DFT results

When Cu(ClO3)2 [P2_1] is calculated with Boltzmann equation in r2SCAN+U, the r2SCAN+U average phonon linewidth-to-frequency ratio at 300 K is 28.4 %.